Calculated properties

Calculations on the ligand-exchange pathway from ScCl$_3$ + SiH$_2$I$_2$ to ScCl$_2$I + SiH$_2$ClI in the gas phase with r²SCAN-D4//ωB97X-D3(BJ) (remark: not checked against measurements) yield a H(products) − H(reactants) at 298 K of -2.8 kJ/mol.
Calculations on an adsorbed Mo monomer on fully Cl-capped Si(111) (one Cl per topmost Si) with transition-state theory on rev-vdW-DF2 with r²SCAN+rVV10's prefactor (remark: the same calculation in r2SCAN+rVV10 missed its lab check on barriers; it has partly or wholly broken a bond of the surface; assumes that the spin changes freely along the path) yield a rate constant k$_{hop}$(25 °C) per path, easiest direction of 6.6e-06 s⁻¹, a rate constant k$_{hop}$(100 °C) per path, easiest direction of 0.029 s⁻¹, a rate constant k$_{hop}$(250 °C) per path, easiest direction of 410 s⁻¹ and a rate constant k$_{hop}$(400 °C) per path, easiest direction of 82000 s⁻¹.
With r²SCAN+rVV10, we obtain for the band of the O-H stretch of OH bonded to Si (one mode per cell) at the reacting site after the step O-HfCl3* + NH3 → O-HfCl2(NH2)* + HCl (earlier: HfCl4 binds at O-H and loses Cl as HCl) on hydroxylated α-cristobalite SiO$_2$(101) (single silanols, 4.9 OH/nm²) (1.6 nm² per periodic cell) (remark: the product may have lower forms) a mean internuclear distance r of the bonds taking part in the stretch of 0.961 Å and an interatomic force constant along the bond axis, from the Cartesian Hessian of 50.1 eV/Å².
With scalar-relativistic CCSD(T), we obtain for the isolated neutral Cl–Xe diatomic system (ΔE = E$_{pair}$ − ΣE_atom, lowest electronic state identified) (remark: not checked against measurements) an E$_{int}$ at R = 2.6 Å of 0.314 eV and an E$_{int}$ at R = 2.8 Å of 0.102 eV.
Calculations on the reaction Mo(PhEt)2 → C16H19Mo* + H* (by C-H scission; Mo(PhEt)2 = bis(ethylbenzene)molybdenum) at a full inhibitor layer of 3-hexyne (bound by hexyne → C6H9* + ½ H2; 3.3 per nm²) on bare Mo(110) (1.54 nm² cell) with optB88-vdW//r²SCAN+rVV10 (remark: not checked against measurements; a structure isn't fully relaxed) yield an apparent barrier (transition state vs. separated reactants) of 1.26 eV, a ΔE‡ shift of the TS level by the inhibitor (inhibited − uninhibited, best site on each) of 4.12 eV and a reaction energy from the separated reactants to the adsorbed products of 0.38 eV.
Calculations on the reaction Ru(C2H5)Cp(CO)2(g) + 2 CH3OH(g) → Ru(s) + 7/2 C2H4(g) + 2 HCHO(g) + 2 CO(g) with ωB97M(2) with measured sublimation enthalpies (remark: the same calculation in ωB97M-V missed its lab check) yield a ΔH_298K for the reaction of 4.27 eV.
With rev-vdW-DF2, we obtain for S substituting for one Si atom at a depth of 4.4 Å in Co/Si-terminated CoSi(100) (remark: this method missed its lab check on pure metals; the clean slab may be magnetic) a substitutional formation energy E$_f$ (μ_S from gaseous H$_2$S minus H$_2$, μ_Si from bulk solid Si) of 1.82 eV.
With transition-state theory on rev-vdW-DF2//r²SCAN+rVV10, we obtain for tetrakis(dimethylamido)hafnium adsorbed on a full inhibitor layer of (diethylamino)trimethylsilane (bound by SiMe3(NEt2) → SiC7H18N* + ½ H2; 2.0 per nm²) on pristine W(110) (in-plane cell area 1.48 nm²) (remark: not checked against measurements; its electronic state is in doubt; with estimated vibrations) a base-10 logarithm of the rate constant for desorption of the intact molecule in s⁻¹ at 150 °C of 12.0.
With r²SCAN+rVV10, we obtain for a free-standing (011) film of 8 cation layers cut from polar orthorhombic (Pca21) Hf0.5Zr0.5O2 (polar axis c, Hf and Zr in alternate planes, at +3% biaxial strain, bare, faces named by its polarization as cut) (remark: not checked against measurements; the film left that phase as it relaxed, and what it became depends on the search) a surface excess energy per unit area, averaged over both sides and referenced to the equally strained crystal of 1.678 J/m2, an energy difference ΔE relative to the undeformed monoclinic (P21/c) bulk crystal of 624.3 meV per cation and an E$_{vac}$(P+ face) − E$_{vac}$(P− face) of -0.01 eV.
With PBE0-D3(BJ), we obtain for the gas-phase reaction ZnCl(NCO) → ZnCl + NCO (remark: not checked against measurements) a bond dissociation enthalpy, ΔH_298 of 408.7 kJ/mol and a ΔS(298 K, 1 bar) for the reaction of 149 J/(mol K).
Calculations on gaseous NiHI with r²SCAN-D4//PBE0-D3(BJ) yield an open-shell broken-symmetry singlet energy relative to the triplet of 41.5 kJ/mol.
With r²SCAN+rVV10, we obtain for tetrahydrofuran adsorbed on hydroxylated α-Al2O3(0001), with 15.3 bridging OH per nm² (coverage 0.73 per nm², intact) (remark: not checked against measurements) a ΔE$_{ads}$ (negative means binding) of -0.68 eV.
Calculations on the isolated neutral Sc–Co diatomic system (lowest-energy state found, separate α and β spatial orbitals) with scalar-relativistic Hartree-Fock (remark: unlike r2SCAN's) yield a number of unpaired electrons (n$_α$ − n$_β$) at r = 0.45 Å of 4 and a number of unpaired electrons (n$_α$ − n$_β$) at r = 1.6 Å of 2.
Calculations on Ta in place of Hf paired with N in place of O at the 180° domain wall on (010) in polar orthorhombic (Pca21) Hf0.5Zr0.5O2 (tetragonal distortion in antiphase across a Pbca-like boundary, polar layers not offset, cation planes alternating along the c axis, net charge 0, pair at nonpolar parent coordinates (0, 0, 0) and (0.25, -0.25, 0.25), O site of coordination number 3, 53 Å² of boundary per pair, boundary motion with O traversing the cation plane) with LDA on r²SCAN+rVV10 geometries (remark: not checked against measurements) yield an E$_a$ for the wall step through the defect, easier direction of 0.787 eV, an energy barrier for the DW to step through the point defect, hard direction of motion of 0.884 eV, a largest overall uphill energy for the domain wall to get past the defect, easier of the two directions of 0.845 eV, a ΔE$_{barrier}$ for the DW to pass the defect, overall, harder direction of 0.884 eV and a domain-wall motion barrier without the defect, for the same wall area of 0.766 eV.
Calculations on the aqueous equilibrium C10H18N2O8²⁺ ⇌ C10H17N2O8⁺ + H⁺ (ligand, in any protonation state: ethylenediaminetetraacetate) with r²SCAN-D4/SMD//B3LYP-D4 with 12 explicit outer waters (remark: the method's mean absolute error on like measurements is 2.0 log units) yield a pKa value at 25 °C of -2.6.
Calculations on bis(cyclopentadienyl)dimethylhafnium adsorbed on a full inhibitor layer of acetic acid (bound by AcOH + NH2* → C2H3O2* + NH3; 4.3 per nm²) on amorphous Si$_3$N$_4$, surface groups: 4.3 NH$_2$/nm² + 4.3 NH/nm² (in-plane cell area 1.16 nm²) with transition-state theory on HSE06-D3(BJ)//r²SCAN+rVV10 (remark: not checked against measurements; one patch of a glass that a learned potential made; the slab has a lower form; with estimated vibrations) yield an activation energy of non-dissociative desorption at 250 °C (Arrhenius) of 0.79 eV, a base-10 logarithm of the rate constant for desorption of the intact molecule in s⁻¹ at 150 °C of 8.4, a base-10 logarithm of the rate constant for desorption of the intact molecule in s⁻¹ at 250 °C of 10.2 and a base-10 logarithm of the rate constant for desorption of the intact molecule in s⁻¹ at 350 °C of 11.4.
Calculations on an O atom (neighbours Ga at 1.87 Å (which has 4 O), Ga at 1.89 Å (4 O), Ga at 1.90 Å (5 O); 2.65 Å from the defect) at an O vacancy (charge 0; the missing O was bonded to 3 Ga; nearest metals Ga at 1.5 Å, Ga at 1.6 Å, Ga at 2.5 Å, Ga at 3.3 Å and Ga at 3.3 Å) in amorphous Ga2O3 (1 eV broadening, energy scale calibrated to ZnO's measured peak) with LAK with a full core hole on r²SCAN geometries (remark: such values missed their lab check; a learned potential made the glass) yield an O K-edge absorption threshold (taken at a cross-section of 0.25 Mb) of 532.86 eV, an O K-edge XAS centroid (528–548 eV) of 538.75 eV, an energy of the 1st of 4 peaks in the oxygen K-edge X-ray absorption spectrum of 534.6 eV, an O K-edge XAS peak position (peak 2 of 4) of 539.5 eV, an O K-edge absorption peak energy (3rd of 4 peaks) of 541.9 eV and an oxygen K-edge absorption peak energy (4th of 4 peaks) of 546.2 eV.
With RPBE on rescaled PBEsol geometries, we obtain for the (113) surface of CoSi2 (fluorite structure, unreconstructed, terrace ending in a whole Si-Co-Si layer, vicinal to (111), second lowest-energy edge termination in PBEsol at midway chemical potentials, whose least coordinated atom is Si with 5 neighbours, stoichiometric) (remark: not checked against measurements) an E$_{surf}$ of 1.84 J/m2.
Calculations on t-phase HfO$_2$ (space group P42/nmc) with 6.25 cation% Ti (on a (111) polar-phase template at +3% epitaxial strain, in its own energetically favored orientation, one Hf$_{30}$Ti$_2$O$_{64}$ quasirandom configuration) with DFT (LDA) (remark: not checked against measurements; the tetragonal cell is distorted, and is tetragonal only on average) yield a min(a$_{pc}$, b$_{pc}$, c$_{pc}$) of 5.017 Å, an intermediate pseudo-cubic cell parameter of 5.046 Å and a maximum pseudocubic lattice parameter of 5.170 Å.
Calculations on one NH3 molecule in amorphous silicon nitride with 20 at.% incorporated H (SiN:H, simulated as Si$_{44}$N$_{62}$H$_{26}$) (single-cell bottleneck in a ring containing 6 silicon and 6 nitrogen atoms, center-to-nearest-atom distance 0.63 Å in the pristine glass, closest approach 1.76 Å between H and N) with PBE0-D3(BJ) on r²SCAN+rVV10 geometries (remark: not checked against measurements; the glass is a bond-switching model; for the intact gas, which may also react with the glass) yield an E$_{TS}$ − E$_{gas}$ for permeation (TS: highest point of the easiest path through the glass, gas: free-gas reference state) of 1.38 eV and an E$_{TS}$ − E$_{min}$ for diffusion (TS: highest point of the easiest path through the glass, min: lowest-energy site) of 2.21 eV.
Calculations on oxygen-vacancy–fluorine complex near the interface of an amorphous HfO$_2$ film on amorphous InGaZnO$_4$ (2.4 Å into the a-InGaZnO$_4$ from interface 1) with HISS (remark: one site in one model; shallow levels aren't counted; includes a wider rearrangement of the stack) yield a stable charge q between the valence and conduction band edges of a-InGaZnO$_4$ of 1 e.
Calculations on the dissociative (e,2e) reaction of gas-phase Si$_2$F$_6$ leading to neutral SiF$_3$SiF$_2$ and the F⁺ ion (parent molecule: hexafluorodisilane) with B2GP-PLYP-D3(BJ)//ωB97X-D3(BJ) (remark: not checked against measurements) yield a 0 K thermochemical threshold energy of 24.15 eV.
Calculations on a free-standing (001) slab, 0.63 nm thick, of IrSi in Pnma (8 atomic layers thick, terminated on each side by Si 0.89 Å above the next Ir plane before relaxation, current in the [010] direction at 300 K) with DFT (r2SCAN) (remark: not checked against measurements) yield a ballistic Landauer conductance per unit width at μ − E$_F$ = -0.2 eV of 5.49 G₀/nm, a ballistic Landauer conductance per unit width at μ − E$_F$ = -0.1 eV of 3.68 G₀/nm, a ballistic Landauer conductance per unit width at μ − E$_F$ = +0.1 eV of 4.80 G₀/nm and a ballistic Landauer conductance per unit width at μ − E$_F$ = +0.2 eV of 5.58 G₀/nm.
Calculations on dissociation of adsorbed SiFI2 into SiI2* and F* on Si-terminated t-MoSi2(112) (tetragonal) with r²SCAN+rVV10//rev-vdW-DF2 (remark: not checked against measurements; a pose with a barely broken bond is lower) yield a reaction energy at infinite separation of the adsorbed species of -0.30 eV.
With r²SCAN ΔSCF, we obtain for an O atom (of a hydroxyl; neighbours Zn at 2.11 Å (which has 4 O), In at 2.22 Å (4 O), In at 2.26 Å (7 O); H at 0.967 Å; 0.97 Å from the defect) at interstitial H (charge -1; as a hydroxyl; nearest metals Ga at 2.4 Å, In at 2.5 Å, In at 2.6 Å, Zn at 2.7 Å and In at 3.0 Å) in amorphous oxide with a metal composition of In:Ga:Zn = 2:1:1 (remark: a learned potential made the glass; it may ionize in a larger cell; metals trap two of the electrons, and in HSE06 such forms are almost never as stable as charge +1; without the cell's charged background, about 0.2 eV higher per unit of positive charge) an O 1s chemical shift in binding energy, referenced to the average of all O sites in the defect-free film of 0.66 eV.
Calculations on Cu_i in amorphous NbN (relaxed from the largest voids, site-averaged) with RPBE on r²SCAN geometries (remark: not checked against measurements; a learned potential made the glass; the glass settled further at some sites) yield a solution energy relative to bulk Cu of 0.74 eV.
Calculations on a P interstitial in TiSi$_2$ in Fddd (preferred site, P from PH$_3$ with H$_2$ evolution) with r²SCAN+rVV10 on rescaled r²SCAN geometries (remark: not checked against measurements; a lower, broken-up form of the interstitial isn't counted) yield a solution energy without ZPE correction of 2.07 eV and a solution energy including r2SCAN zero-point energy of 1.88 eV.
With DFT (r2SCAN), we obtain for a Zn atom (bonded to 4 O; 2.77 Å from the defect) at interstitial H (charge -1; as H on metal; nearest metals In at 1.8 Å, Zn at 2.1 Å, In at 2.6 Å, Zn at 2.8 Å and In at 3.0 Å) in amorphous In-Ga-Zn oxide (In:Ga:Zn = 4:1:1) (remark: such values missed their lab check; a learned potential made the glass; usually not the lowest form at this charge) a ⁶⁷Zn quadrupole coupling constant (C_Q) of 17.8 MHz and a quadrupolar asymmetry of 0.36.
Calculations on CF$_2$C(O)O(ads) on Cu(111) with rev-vdW-DF2 (remark: this method missed its lab check) yield a formation energy relative to H$_2$O(g), CH$_4$(g), HF(g) and H$_2$(g) of 4.93 eV.
Calculations on Ta_ad on Si-terminated Ta$_2$Si(211) (CuAl$_2$ prototype) (ideal truncation of the bulk crystal) with DFT (r2SCAN) (remark: this method missed its lab check on pure metals' adatoms; its lowest form is Ta on Si's site plus Si adatom; may include the magnetism of the slab's underside; another, rearranged cut of this plane is lower; this ideal face wouldn't be stable in equilibrium) yield a diffusion barrier across [-111] measured from the lowest-energy metastable state on the pathway of 2.18 eV and a TS energy across [-111] relative to the unreconstructed defect of 2.04 eV.
Calculations on the reactant complex of the gas-phase reaction Hf(N(CH3)2)3Cp + cyclo[NHSiH2NHSiH2] → Hf(cyclo[NSiH2NHSiH2])(N(CH3)2)2Cp + HN(CH3)2 (singlet; second reactant: a molecular model of a silazane ring of two Si; surface modeled: silicon nitride) with PBE0-D3(BJ)//ωB97X-D3(BJ) (remark: not checked against measurements; a structure keeps a stray imaginary mode) yield a H − H(separated reactants) at 298 K of -47.8 kJ/mol.
With ωB97M-V//PBE0-D3(BJ), we obtain for gaseous CuCp2 an electronic ground-state spin multiplicity of 2.